a-In2O3, In atom (neighbours O at 2.06, 2.14, 2.26, 2.27, 2.32 and 2.40 Å; nearest metal In at 3.19 Å; 5.8 Å from the defect) at an O vacancy holding one H (charge 0; as H on metal; the missing O was bonded to 4 In; nearest metals In at 2.4 Å, In at 2.5 Å, In at 2.5 Å, In at 2.5 Å and In at 2.6 Å) by DFT-r2SCAN (remark: a learned potential made the glass; it may ionize in a larger cell; this form is never the stable one in HSE06) => s contribution to the local spin moment in the PAW sphere 0.003 electrons, p-electron spin moment of the atom within its PAW sphere 0.002 electrons, local d spin magnetization in the PAW sphere 0.000 electrons